Calculated properties

With DD-RSH-CAM, we obtain for a Sc dopant on a Hf site in hafnium oxide (Pca21) a distance from the Sc atom to its nearest neighbour, O (charge +1) of 2.00 Å, a displacement of the Sc atom from the lattice site (charge +1) of 0.29 Å, a distance from the Sc atom to its nearest neighbour, O (charge -1) of 2.05 Å and a displacement of the Sc atom from the lattice site (charge -1) of 0.03 Å.
With r2SCAN, we obtain for a Sc dopant on a Zn site in B4 zinc oxide a distance from the Sc atom to its nearest neighbour, O (charge +1) of 1.99 Å and a displacement of the Sc atom from the lattice site (charge +1) of 0.03 Å.
With r2SCAN, we obtain for Sc on La's site in hexagonal La2O3 (P-3m1) a distance from the Sc atom to its nearest neighbour, O (charge +2) of 2.00 Å, a displacement of the Sc atom from the lattice site (charge +2) of 0.43 Å, a distance from the Sc atom to its nearest neighbour, O (charge 0) of 2.02 Å, a displacement of the Sc atom from the lattice site (charge 0) of 0.48 Å, a distance from the Sc atom to its nearest neighbour, O (charge -1) of 2.01 Å and a displacement of the Sc atom from the lattice site (charge -1) of 0.47 Å.
Calculations on a Sc dopant on a Ga site in beta-gallium oxide (4i site, CN = 6 (O), mean d = 2.00 Å) with r2SCAN yield a distance from the Sc atom to its nearest neighbour, O (charge 0) of 2.04 Å and a displacement of the Sc atom from the lattice site (charge 0) of 0.05 Å.
Calculations on Sc on Y's site in cubic Y2O3 (Ia-3) (on the 8a site with 6 O neighbours at a mean 2.28 Å) with HSE06 (remark: this charge state isn't settled) yield a distance from the Sc atom to its nearest neighbour, O (charge +2) of 2.00 Å and a displacement of the Sc atom from the lattice site (charge +2) of 0.34 Å.